Computed values

We ran r²SCAN on lead tellurite (P21/c, No. 14) (remark: without LO-TO splitting) and found that its highest phonon wavenumber at q = 0 (without LO–TO splitting) is 745 cm^-1.

We ran GGA-PBEsol on Ca1 H1 Si1 (R-3m, No. 166) and found that its electrical resistivity at 300 K is 44.7 micro-ohm cm.

When Bi1 I1 Y1 (Cmcm, No. 63) is calculated with the learned potential PET-MAD, at its own relaxed structure and not DFT's, the V0 (MLIP-relaxed structure) is 33.23 Å3/atom, the formation energy ΔEf with structures relaxed and evaluated by a machine-learned interatomic potential is -1.109 eV per atom and the formation energy with respect to competing phases, with relaxations and energies from the same ML interatomic potential is 137 meV/atom.

We ran r²SCAN on Cu1 Na1 O1 (I4/mmm, No. 139) (remark: without LO-TO splitting) and found that its highest phonon wavenumber at q = 0 (without LO–TO splitting) is 606 cm^-1.